Computed values

| formula | space group | theory | volume [Å³ per atom] |
|---|---|---|---|
| magnesium tin zinc oxide MgSn₃Zn₂O₆ | Cmm2 | rev-vdW-DF2 | 18.1 |